a bilayer of α-In2Se3 (fourfold side down) on α-In2Se3 (fourfold side up) in AcBbA BcCaB stacking, at +2% biaxial strain, sites lettered from the bottom, anions in capitals
functional: rev-vdW-DF2
remark: not checked against measurements; a layer's own planes slip at some shifts, so it may keep its form only by symmetry; sensitive to the choice of valence shells
interlayer spacing between the facing atomic planes: 3.001 Å